Computed values

crystal  space group  case  functional  remark  result
Ni2Sn3  P63/mmc  neutral Sn vacancy (10-fold site), 30-atom cell  r2SCAN+SOC  -  density of states N(E) averaged over approximately E$_{F}$ ± 0.4 eV 0.415 states/eV per atom
In$_{4}$NP$_{2}$As(010) surface  #8  4.0 Å film  PBEsol  -  conduction band minimum below the vacuum level 3.76 eV
Bi$_{3}$Ti$_{4}$Sb  #146  -  HSE06  -  calculated E$_{gap}$ 0.00 eV
ordered Ba$_{2.5}$Ca$_{0.5}$Mg$_{2}$  #123  In$_\text{Mg}$ defect (site 2 of 2), 1 in 16  WC  doubtful: it includes the strain energy of another functional's geometry  energy of substitution -1.07 eV
Al$_{5}$WTi$_{6}$(010) surface  #65  18.5 Å film  PBEsol  -  WF 4.40 eV
TiVC  I41md  (110) surface, 4.3 Å film  PBEsol  -  calculated E$_{gap}$ 0.00 eV
SnTiScN  #186  -  PBEsol  -  lowest zone-centre optic mode frequency (negative when imaginary) 66.68 cm^-1
GaV$_{5}$Ge$_{2}$  #15  v$_\text{V}^{0}$ defect (6-fold site), 32-atom cell, from the pure elements  rev-vdW-DF2  doubtful: it includes the strain energy of another functional's geometry  defect formation energy 2.09 eV
ordered Cd$_{0.75}$Zn$_{0.25}$Se  #25  Hg$_\text{Zn}$ defect, 1 in 4  HSE06  -  calculated widest DOS gap near the Fermi level E$_{F}$ 1.458 eV; calculated highest occupied to lowest unoccupied eigenvalue gap 1.458 eV
Al$_{3}$As$_{2}$Sb(010) surface  #31  12.4 Å film  PET-OMAD-S+D3(BJ) (machine-learned potential)  -  surface energy σ 0.87 J m-2
GaNiCr$_{4}$S$_{8}$  #119  V$_\text{S}^{0}$ defect (next to 3 Cr and 1 Ga), 28-atom cell  r²SCAN  -  net spin magnetic moment per cell 26 μ_B; maximum atom-resolved spin moment 2.954 μ_B
RhIrGe$_{4}$(100) surface  #141  8.3 Å film  r²SCAN  -  surface energy σ 1.10 J m-2
ZnPdIrCa$_{2}$  #44  -  PBEsol  -  density of states N(E) averaged over approximately E$_{F}$ ± 0.2 eV 0.373 states/eV per atom
ordered YAs$_{0.5}$Sb$_{0.5}$  -  (11-20) thin film, about 8 Å thick (on the ordered crystal's own axes)  LDA  -  WF 3.98 eV
avogadrite (KBF4)  Pnma  (100) surface, 4.3 Å film  r2SCAN+rVV10  -  IP 9.33 eV
Cs3RbIr2Cl2Br10  Pmm2  -  PBEsol  -  ΔH$_{f}$ -1.17 eV per atom
Ti$_{2}$Ge(101) surface  #140  15.6 Å film  r²SCAN  -  WF 3.64 eV
Ga$_{2}$Sc$_{5}$N$_{7}$  #12  -  r²SCAN  -  cell volume per atom 10.9 A^3/atom
CrRbCl$_{3}$(100) surface  #15  12.0 Å film  r2SCAN+rVV10  not the ground state  maximum atom-resolved spin moment 3.575 μ_B
Nb$_{5}$HfC$_{4}$(100) surface  #12  19.9 Å film  r²SCAN  -  WF 4.24 eV
WNb$_{2}$  #139  -  PET-OMat-S (machine-learned potential)  -  cell volume per atom 17.5 A^3/atom
Ni$_{5}$SiSe$_{2}$  #139  -  r2SCAN+D3(BJ)  -  cell volume per atom 13.7 A^3/atom
LaBaNO(100) surface  #29  11.1 Å film  r2SCAN+rVV10  -  calculated E$_{g}$^dir 0.952 eV
Sn$_{2}$GeSi$_{11}$  #1  In$_\text{Sn}$ defect (next to 2 Si and 2 Sn), 1 in 4  GAM  -  density of states N(E) averaged over approximately E$_{F}$ ± 0.4 eV 0.049 states/eV per atom
Sc3Cu2Zn3  P-62m  -  r²SCAN  -  density of states N(E) averaged over approximately E$_{F}$ ± 0.4 eV 0.737 states/eV per atom
CuNi$_{2}$Co$_{2}$(10-10) surface  #164  4.3 Å film  r²SCAN  doubtful: it includes the strain energy of another functional's geometry  surface energy σ 2.59 J m-2
SnNi$_{6}$Cr  #123  -  PBEsol  -  density of states N(E) averaged over approximately E$_{F}$ ± 0.4 eV 1.013 states/eV per atom; near-E$_{F}$ spin polarization 40.51 %; maximum atom-resolved spin moment 1.636 μ_B
HfSiO4  I41/amd  (110) surface, 7.0 Å film  r²SCAN  -  calculated E$_{g}$^dir 4.885 eV
FeSrB  #129  -  r²SCAN  -  density of states N(E) averaged over approximately E$_{F}$ ± 0.4 eV 0.552 states/eV per atom; near-E$_{F}$ spin polarization -34.05 %; maximum atom-resolved spin moment 1.043 μ_B
ZrAuCu  -  (100) film, about 8 Å thick, with Ti for the outermost Au  r²SCAN  -  net spin moment 0.51 Bohr magnetons per atom
TaCaGe(101) surface  #129  7.2 Å film  HSE06  -  calculated E$_{gap}$ 0.00 eV
W$_{13}$Ta$_{3}$  #38  V$_\text{Ta}^{0}$ defect (next to 1 Ta and 7 W), 32-atom cell  r²SCAN  -  density of states N(E) averaged over approximately E$_{F}$ ± 0.4 eV 0.475 states/eV per atom